Simulation summary

monoclinic ZrRuGe₂Si₂ (space group C2, monoclinic), -2% uniaxial strain along [010]; PBEsol (remark: doubtful: the average over energy may be far from the value at the Fermi level itself, and can even change the other way); density of states within about 0.2 eV of the Fermi level: 0.237 states/eV per atom